formula	space group	theory	result
HfTa2NbC3	R3m	r2SCAN meta-GGA	density 12.45 g/cm³; mean distance to the nearest neighbour 2.218 Å; lattice constant a 3.150 Å; lattice constant c 31.17 Å; mean distance from the Nb site to its 3 nearest neighbours 2.198 Å
tetragonal LaPdGeN	P4/nmm, No. 129	r2SCAN meta-GGA	density 7.849 g/cm³; mean distance to the nearest neighbour 2.159 Å; lattice constant a 3.979 Å; lattice constant c 8.871 Å; mean distance from the Pd site to its 4 nearest neighbours 2.479 Å
rhombohedral ZnInPS	R3m, No. 160	DFT (PBEsol)	density 4.490 g/cm³; mean distance to the nearest neighbour 2.389 Å; lattice constant a 4.006 Å; lattice constant c 19.42 Å; mean distance from the S site to its 4 nearest neighbours 2.453 Å
trigonal WTi2S2Te4	P3m1, No. 156	r²SCAN+D3(BJ)	density 6.485 g/cm³; mean distance to the nearest neighbour 2.651 Å; lattice constant a 3.475 Å; lattice constant c 20.92 Å; mean distance from the Ti site to its 6 nearest neighbours 2.734 Å